Computed values

TaMoS<sub>3</sub>Te in P3m1, No. 156 by r²SCAN+D3(BJ) → lattice parameter a 3.335 angstrom, c lattice constant 12.62 angstrom
W<sub>4</sub>S<sub>7</sub>Se in P3m1, No. 156, substitutional As on the S site (As<sub>S</sub>) (site 7 of 7), 1 in every 21 substituted by vdW-DF-cx (remark: doubtful: it includes the strain energy of another functional's geometry) → ΔE<sub>sub</sub> 2.48 eV
Ge<sub>2</sub>BiSbTe<sub>5</sub> in Cm, No. 8 by HSEsol → calculated energy band gap 0.25 eV
Hg<sub>2</sub>As<sub>3</sub>I in C2/c, No. 15, (001)-oriented surface, 4.2 Å thick layer by GGA-PBE → average nearest-neighbor distance 2.605 angstrom, z<sub>max</sub> − z<sub>min</sub> of the slab's atomic positions 2.499 angstrom, shortest nearest-neighbor distance 2.467 angstrom
La<sub>4</sub>BiSb<sub>3</sub> in Pm-3m, No. 221, substitutional S on the Bi site (S<sub>Bi</sub>), 1 in every 4 substituted by GGA-PBE → ΔE<sub>sub</sub> -2.06 eV
RuNi in R-3m, No. 166, (10-10)-oriented surface, 6.1 Å thick layer by PW91 → electronic DOS in a window of about ±0.2 eV centered on the Fermi energy 1.839 states/eV per atom
hcp Al in P63/mmc, (10-10) surface, 9.8 Å film by GGA-PBE → E<sub>surf</sub> 0.82 J/m²; vs experimental value: Al (fcc, Fm-3m): mean surface energy = 1.169 J/m² (polycrystal, ultrasonic measurement)
Al<sub>3</sub>As<sub>2</sub>Sb in P3m1, No. 156 by HSE06@PBE → calculated energy band gap 1.34 eV